In-Ga-Zn oxide (amorphous, 3:1:1 metal atomic ratio), O atom (bonded to 3 In and 1 Zn; 3.09 Å from the defect) at an O vacancy holding two H (charge 0; as two H on metals; the missing O was bonded to 3 In; nearest metals In at 2.0 Å, In at 2.2 Å, In at 2.5 Å, Zn at 2.6 Å and In at 3.6 Å)
functional: LAK on r2SCAN geometries
remark: such values missed their lab check; a learned potential made the glass; the sign means little, as η is near 1
quadrupole coupling C_Q of ¹⁷O: 1.82 MHz

amorphous InGaZnO4 of low density (5.24 g/cm³), O atom (bonded to 4 In; 2.92 Å from the defect) at an O vacancy (charge +2; the missing O was bonded to 2 In and 1 Ga; nearest metals In at 2.4 Å, Ga at 2.5 Å, In at 2.6 Å, Ga at 3.2 Å and In at 3.4 Å)
functional: r2SCAN
remark: such values missed their lab check; a learned potential made the glass
quadrupole coupling C_Q of ¹⁷O: -2.65 MHz
field-gradient asymmetry η: 0.80

In-Ga-Zn oxide (amorphous, 2:1:3 metal atomic ratio), O atom (bonded to 1 In and 3 Zn; 3.57 Å from the defect) at interstitial H (charge -1; as a hydroxyl; nearest metals Zn at 2.3 Å, Zn at 2.4 Å, Zn at 2.5 Å, In at 2.5 Å and Zn at 2.7 Å)
functional: HSE06 on r2SCAN geometries
remark: such values missed their lab check; a learned potential made the glass; it may ionize in a larger cell; metals trap two of the electrons, and in HSE06 such forms are almost never as stable as charge +1; includes a lasting rearrangement of the glass
quadrupole coupling C_Q of ¹⁷O: -3.07 MHz

In-Ga-Zn oxide (amorphous, 2:1:1 metal atomic ratio), O atom (bonded to 1 In, 1 Ga and 2 Zn at 1.92 to 2.26 Å), pristine, quenched model 3
functional: HSE06 on r2SCAN geometries
remark: such values missed their lab check; a learned potential made the glass
quadrupole coupling C_Q of ¹⁷O: 3.19 MHz

In-Ga-Zn oxide (amorphous, 1:1:4 metal atomic ratio), O atom (bonded to 2 Ga and 2 Zn at 1.87 to 2.25 Å), pristine, quenched model 2
functional: r2SCAN
remark: such values missed their lab check; a learned potential made the glass
quadrupole coupling C_Q of ¹⁷O: 3.96 MHz
field-gradient asymmetry η: 0.15

amorphous In-Zn oxide (In:Zn = 1:3), O atom (bonded to 1 In and 3 Zn; 2.65 Å from the defect) at an O vacancy holding two H (charge 0; as two H on metals; the missing O was bonded to 3 In and 1 Zn; nearest metals In at 2.1 Å, Zn at 2.1 Å, In at 2.2 Å, In at 2.6 Å and Zn at 2.9 Å)
functional: LAK on r2SCAN geometries
remark: such values missed their lab check; a learned potential made the glass
quadrupole coupling C_Q of ¹⁷O: 2.62 MHz

amorphous In-Ga oxide (In:Ga = 1:5), O atom (bonded to 3 Ga; 3.06 Å from the defect) at an O vacancy holding one H (charge -1; as H on metal; the missing O was bonded to 3 Ga; nearest metals Ga at 2.1 Å, Ga at 2.2 Å, Ga at 2.3 Å, Ga at 3.1 Å and Ga at 3.7 Å)
functional: LAK on r2SCAN geometries
remark: such values missed their lab check; a learned potential made the glass; metals trap two of the electrons, and in HSE06 such forms are almost never as stable as charge +1; includes a lasting rearrangement of the glass
quadrupole coupling C_Q of ¹⁷O: 4.88 MHz

In-Ga-Zn oxide (amorphous, 4:1:1 metal atomic ratio), O atom (bonded to 2 In, 1 Ga and 1 Zn; 2.77 Å from the defect) at an O vacancy holding one H (charge -1; as H on metal; the missing O was bonded to 1 In and 2 Ga; nearest metals Zn at 1.7 Å, In at 1.8 Å, In at 2.3 Å, In at 2.4 Å and Ga at 3.5 Å)
functional: r2SCAN
remark: such values missed their lab check; a learned potential made the glass; metals trap two of the electrons, and in HSE06 such forms are almost never as stable as charge +1
quadrupole coupling C_Q of ¹⁷O: 3.20 MHz
field-gradient asymmetry η: 0.63

In-Ga-Zn oxide (amorphous, 4:2:3 metal atomic ratio), O atom (bonded to 3 In; 3.17 Å from the defect) at an O vacancy (charge 0; the missing O was bonded to 3 In; nearest metals In at 1.5 Å, In at 2.1 Å, In at 2.5 Å, Zn at 2.8 Å and Zn at 3.3 Å)
functional: r2SCAN
remark: such values missed their lab check; a learned potential made the glass; the sign means little, as η is near 1
quadrupole coupling C_Q of ¹⁷O: 3.58 MHz
field-gradient asymmetry η: 0.97

amorphous In-Ga-Zn oxide (In:Ga:Zn = 10:1:1), O atom (bonded to 2 In and 1 Zn; 1.60 Å from the defect) at interstitial H (charge +1; as a hydroxyl; nearest metals Zn at 2.2 Å, In at 2.6 Å, In at 2.7 Å, In at 2.8 Å and In at 2.9 Å)
functional: r2SCAN
remark: such values missed their lab check; a learned potential made the glass
quadrupole coupling C_Q of ¹⁷O: 4.00 MHz
field-gradient asymmetry η: 0.61

In-Ga-Zn oxide (amorphous, 3:2:1 metal atomic ratio), O atom (bonded to 1 In, 1 Ga and 1 Zn; 2.85 Å from the defect) at interstitial H (charge -1; as a hydroxyl; nearest metals Zn at 2.3 Å, In at 2.5 Å, Ga at 2.6 Å, In at 2.8 Å and In at 3.4 Å)
functional: LAK on r2SCAN geometries
remark: such values missed their lab check; a learned potential made the glass; it may ionize in a larger cell; metals trap two of the electrons, and in HSE06 such forms are almost never as stable as charge +1
quadrupole coupling C_Q of ¹⁷O: 3.88 MHz

amorphous oxide of In and Ga in the atomic ratio 1:1, O atom (bonded to 4 In; 2.84 Å from the defect) at an O vacancy holding two H (charge 0; as two H on metals; the missing O was bonded to 1 In and 2 Ga; nearest metals Ga at 1.8 Å, In at 2.1 Å, Ga at 2.9 Å, Ga at 3.0 Å and Ga at 3.3 Å)
functional: LAK on r2SCAN geometries
remark: such values missed their lab check; a learned potential made the glass; includes a lasting rearrangement of the glass
quadrupole coupling C_Q of ¹⁷O: 1.71 MHz

amorphous oxide of Ga and Zn in the atomic ratio 1:5, O atom (bonded to 4 Zn at 1.93 to 2.05 Å) (the lower in coupling of 2 such), pristine, quenched model 2
functional: LAK on r2SCAN geometries
remark: such values missed their lab check; a learned potential made the glass
quadrupole coupling C_Q of ¹⁷O: -2.61 MHz

amorphous oxide of In and Ga in the atomic ratio 3:1, O atom (bonded to 2 In and 1 Ga; 3.79 Å from the defect) at interstitial H (charge +1; as a hydroxyl; nearest metals Ga at 2.4 Å, In at 2.5 Å, Ga at 2.5 Å, In at 2.5 Å and In at 2.6 Å)
functional: r2SCAN
remark: such values missed their lab check; a learned potential made the glass; the structure isn't a minimum in HSE06
quadrupole coupling C_Q of ¹⁷O: 5.64 MHz
field-gradient asymmetry η: 0.17

am-Ga2O3, O atom (bonded to 3 Ga at 1.91 to 1.95 Å), pristine, quenched model 3
functional: r2SCAN with semicore states
remark: such values missed their lab check; a learned potential made the glass; the sign means little, as η is near 1
quadrupole coupling C_Q of ¹⁷O: 4.10 MHz

In-Ga-Zn oxide (amorphous, 2:1:2 metal atomic ratio), O atom (bonded to 2 In and 1 Ga at 1.86 to 2.08 Å), pristine, quenched model 2
functional: HSE06 on r2SCAN geometries
remark: such values missed their lab check; a learned potential made the glass
quadrupole coupling C_Q of ¹⁷O: 6.26 MHz

am-In2O3, O atom (bonded to 4 In at 2.18 to 2.28 Å), pristine, quenched model 2
functional: LAK on r2SCAN geometries
remark: such values missed their lab check; a learned potential made the glass
quadrupole coupling C_Q of ¹⁷O: 0.96 MHz

In-Ga-Zn oxide (amorphous, 3:1:2 metal atomic ratio), O atom (bonded to 2 In and 1 Ga; 3.42 Å from the defect) at an O vacancy (charge 0; the missing O was bonded to 1 In and 3 Zn; nearest metals In at 1.7 Å, Zn at 2.0 Å, Zn at 2.3 Å, Zn at 2.5 Å and Zn at 3.4 Å)
functional: r2SCAN
remark: such values missed their lab check; a learned potential made the glass; it may ionize in a larger cell
quadrupole coupling C_Q of ¹⁷O: 5.38 MHz
field-gradient asymmetry η: 0.60

In-Ga-Zn oxide (amorphous, 2:3:1 metal atomic ratio), O atom (bonded to 1 In, 1 Ga and 1 Zn; 2.86 Å from the defect) at an O vacancy holding two H (charge +2; as one H on metal and a hydroxyl; the missing O was bonded to 2 In, 1 Ga and 1 Zn; nearest metals Ga at 1.8 Å, In at 2.2 Å, Zn at 2.5 Å, In at 2.5 Å and In at 3.6 Å)
functional: LAK on r2SCAN geometries
remark: such values missed their lab check; a learned potential made the glass
quadrupole coupling C_Q of ¹⁷O: 4.79 MHz

amorphous oxide of In and Zn in the atomic ratio 1:1, O atom (bonded to 3 In and 1 Zn; 3.49 Å from the defect) at an O vacancy holding one H (charge -1; as H on metal; the missing O was bonded to 3 In and 1 Zn; nearest metals In at 1.7 Å, In at 2.3 Å, In at 2.5 Å, In at 2.5 Å and Zn at 3.5 Å)
functional: r2SCAN
remark: such values missed their lab check; a learned potential made the glass; it may ionize in a larger cell; metals trap two of the electrons, and in HSE06 such forms are almost never as stable as charge +1
quadrupole coupling C_Q of ¹⁷O: -2.54 MHz
field-gradient asymmetry η: 0.86

In-Ga-Zn oxide (amorphous, 1:4:1 metal atomic ratio), O atom (bonded to 3 Ga; 3.53 Å from the defect) at an O vacancy holding one H (charge -1; as H on metal; the missing O was bonded to 1 In and 2 Ga; nearest metals Ga at 1.4 Å, In at 1.9 Å, Ga at 2.1 Å, In at 3.4 Å and Ga at 3.5 Å)
functional: r2SCAN
remark: such values missed their lab check; a learned potential made the glass; metals trap two of the electrons, and in HSE06 such forms are almost never as stable as charge +1
quadrupole coupling C_Q of ¹⁷O: 5.07 MHz
field-gradient asymmetry η: 0.64

amorphous oxide of In and Ga in the atomic ratio 2:1, O atom (bonded to 3 In and 1 Ga; 2.82 Å from the defect) at an O vacancy holding two H (charge 0; as two H on metals; the missing O was bonded to 3 In and 1 Ga; nearest metals Ga at 1.9 Å, In at 2.2 Å, In at 2.3 Å, In at 2.5 Å and In at 3.4 Å)
functional: LAK on r2SCAN geometries
remark: such values missed their lab check; a learned potential made the glass
quadrupole coupling C_Q of ¹⁷O: 2.20 MHz

amorphous In-Zn oxide (In:Zn = 2:1), O atom (bonded to 2 In and 2 Zn at 1.92 to 2.36 Å), defect-free, quenched sample 2
functional: HSE06 on r2SCAN geometries
remark: such values missed their lab check; a learned potential made the glass
quadrupole coupling C_Q of ¹⁷O: -2.76 MHz

amorphous oxide of Ga and Zn in the atomic ratio 2:1, O atom (bonded to 2 Ga and 1 Zn; 3.91 Å from the defect) at interstitial H (charge +1; as a hydroxyl; nearest metals Ga at 2.4 Å, Ga at 2.5 Å, Zn at 2.8 Å, Zn at 2.9 Å and Zn at 3.3 Å)
functional: r2SCAN
remark: such values missed their lab check; a learned potential made the glass; includes a lasting rearrangement of the glass
quadrupole coupling C_Q of ¹⁷O: 5.80 MHz
field-gradient asymmetry η: 0.08

In-Ga-Zn oxide (amorphous, 5:1:6 metal atomic ratio), O atom (bonded to 1 In, 2 Ga and 1 Zn; 3.00 Å from the defect) at interstitial H (charge -1; as H on metal; nearest metals Ga at 1.6 Å, Ga at 2.4 Å, Zn at 2.4 Å, Zn at 2.9 Å and In at 3.2 Å)
functional: r2SCAN
remark: such values missed their lab check; a learned potential made the glass; usually not the lowest form at this charge
quadrupole coupling C_Q of ¹⁷O: 2.64 MHz
field-gradient asymmetry η: 0.70